Simulation summary

With PBEsol, we obtain for EuSe2 (P4/nmm) a volume per atom of 23.2 Å³/atom. Calculations on PbSi4 (Imm2) with HSE06 (remark: doubtful: it includes the strain energy of another functional's geometry) yield a formation energy per atom of 0.24 eV/atom. With vdW-DF-cx, we obtain for cubic ZnAg<sub>3</sub> (Pm-3m) a volume per atom of 16.2 Å³/atom. Calculations on ZnHf4In5 (P4/mmm) with PBEsol yield a volume per atom of 20.6 Å³/atom. With PBEsol, we obtain for RbIr3O6 (C2/m) a theoretical density of 7.696 g/cm3, an average nearest-neighbor distance ⟨d<sub>NN</sub>⟩ of 2.115 Å, a lattice parameter a of 5.442 Å, a cell length b of 9.426 Å, a length of lattice vector c of 6.630 Å and a conventional unit cell angle β of 105.9 deg. With rVV10, we obtain for monoclinic GeFBr (P2<sub>1</sub>/m) (lattice fixed to that of SnFBr) an electron effective mass m* of 0.77 m0. With PBEsol, we obtain for rocksalt nickel oxide (+0.8% isotropic strain within the (001) plane) (remark: not the ground state) a DOS within ~0.2 eV of E<sub>F</sub> of 0.883 states/eV per atom, an average electron speed at the Fermi level of 3.598 10⁵ m/s, a spin polarization near the Fermi level of -20.75 % and a maximum site-projected spin moment of 0.950 μB. Experimentally, unstrained NiO (Fm-3m) has an ordered moment of 1.81 μB (for Ni, neutron diffraction). With r²SCAN, we obtain for rhombohedral Ba<sub>2</sub>TiBiSe<sub>6</sub> (R-3) a volume per atom of 29.2 Å³/atom. With vdW-DF-cx, we obtain for orthorhombic Ga<sub>3</sub>B<sub>5</sub>N<sub>6</sub>As<sub>2</sub> (Pmm2) (lattice fixed to that of Al<sub>3</sub>B<sub>5</sub>N<sub>6</sub>As<sub>2</sub>) a computed energy gap of 0.00 eV. Calculations on tetragonal MnNiPt<sub>6</sub> (I4/mmm) with r²SCAN yield a DOS within ~0.2 eV of E<sub>F</sub> of 0.899 states/eV per atom, a spin polarization near the Fermi level of 11.08 % and a maximum site-projected spin moment of 3.917 μB. With r²SCAN, we obtain for cubic HfRuFeGe (F-43m) a formation energy per atom of -0.42 eV/atom. Calculations on tetragonal Ru<sub>2</sub>TiNiAl<sub>4</sub> (P4mm) with AM05 (remark: doubtful: it includes the strain energy of another functional's geometry) yield a formation energy per atom of -0.59 eV/atom. With PBEsol+DMFT, we obtain for rhombohedral Ni<sub>2</sub>Cu<sub>2</sub>Zn (R-3m) a largest long-lived d-shell local moment in the paramagnetic state of 0.290 μB, a maximum equal-time d-shell moment of 1.034 μB and a quasiparticle mass enhancement of 2.111. Calculations on Ti5CN4 (R-3m) with MACE-MPA-0 (machine-learned potential) yield a formation energy per atom of -1.62 eV/atom. With r²SCAN, we obtain for tetragonal Ba<sub>4</sub>Sn<sub>3</sub>O<sub>10</sub> (I4/mmm) a formation energy per atom of -2.56 eV/atom. Calculations on tetragonal Pb<sub>3</sub>HgS<sub>4</sub> (P4/mmm) with BLYP yield a DOS within ~0.2 eV of E<sub>F</sub> of 0.045 states/eV per atom.